- Al7PAs2Sb4 in #160, at 6 GPa: HSE06 change in volume -7.616 %
- Ba2CuAgSb2 in #187, -2% uniaxial strain along [11-20]: N12 volume 29.2 Å³/atom